Simulation summary

compound	system	method	remark	transition level above valence band of 4H-SiC (+3/+2) [eV]
three-coordinate Al bonded to three Si atoms in place of a dangling-bond C near the boundary between SiO2 and the ±(0001) faces of 4H-SiC	0.9 Å deep in 4H-SiC, interface 2, C-face (000-1) 4H-SiC/SiO2	TASK	one site in one model; a metastable level in HSE06; includes a wider rearrangement of the stack; its depth differs with its charge; the same calculation in HSE06 missed its lab check	0.82